crystal  space group  theory  average volume per atom [Å³/atom]
monoclinic Nb2Sn3S10  C2/m  r2SCAN+D3(BJ)  22.4